tetragonal NaZn2Ge2 (I4/mmm, #139), uniaxially strained by +1% along [001] by PBE+D3(BJ) → density of states within about 0.2 eV of the Fermi level 0.192 states/eV per atom, energy relative to the unstrained cell 0.484 meV/atom, uniaxial stress, positive in tension 1.066 GPa